Simulation summary

Compound; Symmetry; System; experimental value; Theory; Remark; Ionization potential [eV]
orthorhombic SnGeSe2; Pmc2_1; 2D slab, 3 layers; -; HSE06@PBE; doubtful; 4.98
NaCl; -; (110) surface, 4.0 Å film; NaCl (Fm-3m): ionisation energy 8.54 eV (photoelectric threshold); PBE+D4; -; 6.58
beta-Ga2O3; C2/m; (110) surface, 6.0 Å film; -; HSE06@PBE; -; 8.62
Pb4SnS3Te2; I4mm; (010) surface, 6.2 Å film; -; r²SCAN+rVV10; -; 3.88
rock-salt CsCl; Fm-3m; (001) surface, 6.9 Å film; CsCl (Pm-3m): ionisation energy 7.71 eV (photoelectric threshold); LDA; -; 5.89
monoclinic ZrO2; -; (001) surface, 7.8 Å film; -; PBE0@PBE; -; 8.75
melilite-type La2Si3N4O3; -; (100) surface, 11.7 Å film; -; WC; -; 4.06
Mg2SnZnO4; I4mm; (110) surface, 8.7 Å film; -; PBEsol; -; 4.97